DFT results

crystal; symmetry; case; functional; remark; result
monoclinic HfO2; -; (Si_Hf–W_Hf) defect complex, charge -2, spin 1, about C1 symmetry, nucleus: O with 1 Si at 1.70 Å and 2 Hf at 2.13 to 2.15 Å, 4.6 Å from the atom with the most spin; r2SCAN on HSE06 geometries; "may be spin-contaminated; in a test radical the isotropic part was over 25% off the all-electron value"; "isotropic ¹⁷O hyperfine coupling a 17.1 MHz; axial ¹⁷O hyperfine coupling b (A∥ = a + 2b) 3.99 MHz"
m-ZrO2; -; (Ge_Zr–Y_Zr) defect complex, charge 0, spin 1/2, about C1 symmetry, nucleus: O with 3 Zr at 2.06 to 2.15 Å, 2.76 Å from the atom with the most spin; DD-PBE0 on HSE06 geometries; a lower, rearranged state exists; "isotropic ¹⁷O hyperfine coupling a -3.14 MHz; axial ¹⁷O hyperfine coupling b (A∥ = a + 2b) -3.11 MHz; quadrupole coupling eQVzz/h of ¹⁷O -0.56 MHz; net spin on the atom (in its Voronoi cell) 0.017 electrons"
α-Al2O3; R-3c; (Ga_Al–Ga_Al) defect complex, charge -1, spin 1/2, about C1 symmetry, nucleus: O with 2 Al at 1.80 to 1.89 Å and 1 Ga at 1.86 Å, 2.29 Å from the atom with the most spin; DD-PBE0 on HSE06 geometries; this charge is never the stable one; "isotropic ¹⁷O hyperfine coupling a -71.2 MHz; axial ¹⁷O hyperfine coupling b (A∥ = a + 2b) -6.27 MHz; quadrupole coupling eQVzz/h of ¹⁷O -3.26 MHz; net spin on the atom (in its Voronoi cell) 0.046 electrons"